Computed values

GGA-PBEsol run on Ta3NbN4O4 (Cm) (remark: doubtful) finished: CBM effective mass = 0.90 m0
rSCAN run on Mg2Sc2AlGaO8 (Pm) finished: CBM effective mass = 0.46 m0
GGA-PBE run on WMoO4 (Cm) (remark: doubtful) finished: CBM effective mass = 0.63 m0
r2SCAN+rVV10 run on GeBi2Te4 (R-3m) finished: CBM effective mass = 0.16 m0
PBE+D3(BJ) run on SnGeS2Se2 (P2_1/m) (remark: doubtful) finished: CBM effective mass = 0.36 m0
r²SCAN run on Hf2SiGeO8 (Cm) finished: CBM effective mass = 0.75 m0
GGA-PBE run on Ga2Al2P3As (Cm) (remark: doubtful) finished: CBM effective mass = 0.12 m0
GGA-PBEsol run on Cs2Pb2Br5Cl (I4/mmm) finished: CBM effective mass = 0.19 m0
r2SCAN+rVV10 run on GeSn2S3Se3 (Cm), free-standing 2D crystal, 1L finished: CBM effective mass = 0.34 m0
GGA-PBEsol run on HfGeSi4N8 (Pm) finished: CBM effective mass = 0.65 m0
GGA-PBEsol run on MgCd3O4 (Amm2) (remark: doubtful: the gap is so narrow that the bands may be inverted) finished: CBM effective mass = 0.11 m0
GGA-PBE run on Ga2AlInO6 (R3) finished: CBM effective mass = 0.25 m0
PBE+U run on ScCu3In2O6 (C2/m) finished: CBM effective mass = 0.56 m0
LDA run on Mg2Zn3CdO6 (Cm) finished: CBM effective mass = 0.21 m0
PBE+D3(BJ) run on MgCd2Cl6 (P-31m), sheet, 3 layers finished: CBM effective mass = 0.41 m0
LAK run on Pb2MoWO8 (I-4) finished: CBM effective mass = 1.22 m0